Simulation summary

formula & symmetry & case & functional & remark & formation energy [eV] \\
\hline
tetragonal Cd2SeTe & P-4m2 & neutral Cd self-interstitial (Cd_i), 32-atom cell, from the pure elements & MACE-MPA-0 (machine-learned potential) & - & 1.45 \\
rhombohedral In4PSb3 & R3m & neutral Sb-site vacancy (V_Sb) (site 2 of 3), 32-atom cell, from the pure elements & r2SCAN & - & 2.42 \\
trigonal Ti3VC2P2 & P3m1 & neutral antisite P on the C sublattice (P_C) (next to 3 Ti and 3 V), 32-atom cell, from the pure elements & r2SCAN & - & 0.40 \\
trigonal Hf4Cr2CN5 & P-3m1 & neutral N-site vacancy (V_N) (next to 6 Cr), 48-atom cell, from the pure elements & PBEsol & - & 1.01 \\
Mg5Rh4Ga2 & P-1 & neutral Ga vacancy, 33-atom cell, from the pure elements & HSE06 & doubtful: it includes the strain energy of another functional's geometry & 3.03 \\
rhombohedral Zr2Ti3C5 & R-3m & neutral C-site vacancy (V_C) (site 3 of 3), 40-atom cell, from the pure elements & HSE06 & doubtful: it includes the strain energy of another functional's geometry & 0.85 \\
MnAu9Ag2 & P4/mmm & neutral Au-on-Ag antisite, 24-atom cell, from the pure elements & r2SCAN & not the ground state & 0.22 \\
monoclinic Y2ScGaN4 & C2/m & neutral Y-site vacancy (V_Y), 32-atom cell, from the pure elements & PBEsol & doubtful & 8.02 \\